DFT results

When the (112̄0) ordered Sc₀.₅Ga₀.₅N surface in P3m1, #156 (8.4 Å film) is calculated with GGA-PBE, the E_vac − E_VBM is 4.4 eV.